Calculated properties

* cubic Nd2Pt2O7 (space group Fd-3m): r2SCAN Nd root mean square displacement (1D RMSD) at 0 K 0.032 Å, Pt root mean square displacement (1D RMSD) at 0 K 0.024 Å, O root mean square displacement (1D RMSD) at 0 K 0.052 Å
* half-Heusler ThPtSn: r2SCAN Th root mean square displacement (1D RMSD) at 0 K 0.028 Å, Pt root mean square displacement (1D RMSD) at 0 K 0.034 Å, Sn root mean square displacement (1D RMSD) at 0 K 0.036 Å
* Li3BO3 (space group P21/c): r2SCAN Li root mean square displacement (1D RMSD) at 0 K 0.080 Å, B root mean square displacement (1D RMSD) at 0 K 0.053 Å, O root mean square displacement (1D RMSD) at 0 K 0.058 Å
* orthorhombic Ti2Pd3 (space group Cmcm): r2SCAN Ti root mean square displacement (1D RMSD) at 0 K 0.044 Å, Pd root mean square displacement (1D RMSD) at 0 K 0.039 Å